When a surface Ru atom (bonded to 9 Ru, and to N of the adsorbate; 0.1 Å above the adsorbate-free surface's top heavy atom) beside reacted SiH2(NMe2)2 (split into C4H13N2Si (on Ru) and H (on Ru)) on clean Ru(0001) (adsorption density 0.99 nm⁻²) is calculated with r²SCAN+rVV10 (remark: other products may be lower), the smallest bond length d(Ru–Ru) is 2.61 angstrom, the upper end of the Ru–Ru bond-length range is 2.78 angstrom and the surface–adsorbate Ru–N bond length is 2.23 angstrom.